1. orthorhombic Cd2SSe2TeZn2 (space group Amm2, No. 38): HSE12 theoretical band gap Eg 1.7 eV
2. tetragonal La5SSe4(100) (space group I4/mmm, No. 139), film 8.5 angstroms in thickness: HISS theoretical band gap Eg 0.0 eV
3. tetragonal CdCu2S4Si(100) (space group I-42m, No. 121), film 13.5 angstroms in thickness: r²SCAN+SOC theoretical band gap Eg 0.9 eV; vs experimental value: bulk CdCu2S4Si (orthorhombic, Pmn21): band gap = 2.45 eV
4. tetragonal CaSr2(110) (space group I4/mmm, No. 139), film 11.6 angstroms in thickness: r²SCAN+D4 theoretical band gap Eg 0.0 eV
5. monoclinic In2Nb5(100) (space group C2/m, No. 12), film 9.9 angstroms in thickness: vdW-DF3-opt2 theoretical band gap Eg 0.0 eV
6. orthorhombic HfIn6Ti5(001) (space group Immm, No. 71), film 12.6 angstroms in thickness: r²SCAN+SOC theoretical band gap Eg 0.0 eV
7. hexagonal CdMgSe3Zn (space group P6_3mc, No. 186): r²SCAN+D3(BJ) theoretical band gap Eg 1.7 eV
8. tetragonal AgCa3Pd2 (space group P4/mmm, No. 123): HISS theoretical band gap Eg 0.0 eV
9. orthorhombic MoTa3W2(010) (space group Cmmm, No. 65), film 13.6 angstroms in thickness: hybrid DFT (HSE06) theoretical band gap Eg 0.0 eV
10. hexagonal Ag6Ba2La(10-10) (space group P6/mmm, No. 191), film 14.4 angstroms in thickness: HSE12s theoretical band gap Eg 0.0 eV
11. tetragonal MoO4Y (space group I4_1/amd, No. 141): AM05 theoretical band gap Eg 0.0 eV
12. rhombohedral Br6CaLi2Mg (space group R3, No. 146): DFT (r2SCAN) theoretical band gap Eg 5.3 eV
13. PbZrF6, (110) film, about 9 Å thick, with H for the outermost F: hybrid DFT (HSE06) theoretical band gap Eg 4.1 eV
14. CoHf2Ni6, (001) thin film, with a thickness of about 12 Å, orientation given in the ordered crystal's own axes: PBEsol+DMFT theoretical band gap Eg 0.0 eV
15. monoclinic AuI3Na(100) (space group C2/m, No. 12), film 11.0 angstroms in thickness: DFT (r2SCAN) theoretical band gap Eg 0.7 eV
16. triclinic Bi3S2Sb3Te7 (space group P1, No. 1), freestanding sheet, 2 layers thick: optB86b-vdW theoretical band gap Eg 0.6 eV